With DFT (r2SCAN), we obtain for MgRhPtSn in I-4m2 a ΔE_f of -0.66 eV/atom.
Calculations on C12H8CdN8S2 in P-1 with r2SCAN+rVV10 yield a ΔE_f of 0.06 eV/atom.
With DFT (r2SCAN), we obtain for In5Cu2Hf4 in P2/m a ΔE_f of -0.23 eV/atom.
With DFT (r2SCAN), we obtain for Nb2BaLi2O7 in C2/m a ΔE_f of -2.90 eV/atom.